First-principles data

A Ga atom (bonded to 4 O; 3.55 Å from the defect) at interstitial H (charge +1; as a hydroxyl; nearest metals Ga at 2.3 Å, Zn at 2.6 Å, In at 2.6 Å, Zn at 3.1 Å and Zn at 3.4 Å) in low-density a-InGaZnO4 model with ρ = 5.24 g·cm⁻³ was studied in r2SCAN (remark: such values missed their lab check; a learned potential made the glass), where its C_Q(⁷¹Ga) equals 12.6 MHz and its EFG asymmetry parameter η equals 0.62.